DFT results

| Crystal | Space group | System | Theory | Result |
|---|---|---|---|---|
| Ti-Ta-Al compound Ti2TaAl3 | #65 | (010)-oriented surface, 11.9 Å film | r2SCAN+SOC | surface energy per unit area 1.7 J m⁻² |
| Ni7Si (nickel silicide) | #225 | substitutional Al impurity at the Si site (AlSi), 1 in 4 | MACE-MPA-0 (machine-learned potential) | substitution energy E_sub 0.0 eV |